Calculated properties

Q: What does r2SCAN meta-GGA give for tetragonal Nb$_{6}$MoZn (I4/mmm, no. 139)?
A: The width of hyperbolic range is 0.00 eV and the mean interband ε2 from 800 to 2500 nm is 60.

Q: What does r2SCAN meta-GGA give for hexagonal TmCuSn (P6$_{3}$/mmc, no. 194)?
A: The width of hyperbolic range is 0.21 eV and the mean interband ε2 from 800 to 2500 nm is 30.

Task: estimate the r2SCAN meta-GGA result for orthorhombic Pd$_{3}$BiSe (Imma, no. 74).
Answer: width of hyperbolic range 0.00 eV and mean interband ε2 from 800 to 2500 nm 40

Q: What does r2SCAN+rVV10 give for tetragonal Sr$_{2}$Pd$_{3}$Bi$_{4}$ (I4/mmm, no. 139)?
A: The width of hyperbolic range is 0.00 eV and the mean interband ε2 from 800 to 2500 nm is 35.

Task: estimate the r2SCAN meta-GGA result for Y2PtAgGa4 (Amm2).
Answer: width of hyperbolic range 0.00 eV and mean interband ε2 from 800 to 2500 nm 32

Q: What does r2SCAN meta-GGA give for triclinic Pd$_{2}$RhSe$_{4}$ (P$\bar{1}$, no. 2)?
A: The width of hyperbolic range is 0.00 eV and the mean interband ε2 from 800 to 2500 nm is 32.

Task: estimate the r2SCAN meta-GGA result for hexagonal Ca$_{3}$Mg$_{2}$Pt$_{3}$ (P6$_{3}$/mcm, no. 193).
Answer: width of hyperbolic range 0.00 eV and mean interband ε2 from 800 to 2500 nm 43

Q: What does r2SCAN meta-GGA give for Ag5Zn2Al5 (C2/m)?
A: The width of hyperbolic range is 0.00 eV and the mean interband ε2 from 800 to 2500 nm is 79.

Task: estimate the r2SCAN meta-GGA result for Ni3Cu2Si2 (R-3m).
Answer: width of hyperbolic range 0.00 eV and mean interband ε2 from 800 to 2500 nm 28

Task: estimate the r2SCAN meta-GGA result for rhombohedral Y$_{2}$Mg$_{2}$Zn$_{15}$ (R$\bar{3}$m, no. 166).
Answer: width of hyperbolic range 0.00 eV and mean interband ε2 from 800 to 2500 nm 49

Task: estimate the r2SCAN meta-GGA result for tetragonal La$_{2}$NiPd$_{3}$Al$_{4}$ (P$\bar{4}$m2, no. 115).
Answer: width of hyperbolic range 0.00 eV and mean interband ε2 from 800 to 2500 nm 39

Q: What does r2SCAN meta-GGA give for tetragonal Ba$_{2}$Au$_{3}$ZnSn$_{4}$ (P$\bar{4}$m2, no. 115)?
A: The width of hyperbolic range is 0.00 eV and the mean interband ε2 from 800 to 2500 nm is 23.

Q: What does r2SCAN meta-GGA give for orthorhombic FePtAl (Cmcm, no. 63)?
A: The width of hyperbolic range is 0.00 eV and the mean interband ε2 from 800 to 2500 nm is 28.

Q: What does r2SCAN meta-GGA give for CuZnSeS (R3m)?
A: The width of hyperbolic range is 0.00 eV and the mean interband ε2 from 800 to 2500 nm is 10.

Task: estimate the r2SCAN meta-GGA result for tetragonal Sc$_{5}$Ni$_{2}$Si (I4/mcm, no. 140).
Answer: width of hyperbolic range 0.00 eV and mean interband ε2 from 800 to 2500 nm 39

Q: What does r2SCAN meta-GGA give for MgPt2Sn2 (C2/m)?
A: The width of hyperbolic range is 0.00 eV and the mean interband ε2 from 800 to 2500 nm is 20.